Computed values

Crystal  Space group  Theory  Remark  Mixing energy relative to Hf₂NbC₃ and Hf₂MoC₃ in the P-3m1 structure [meV per atom]
Hf4NbMoC6  C2/m  BEEF-vdW  doubtful: the cell and its end members may not have kept one structure  1.338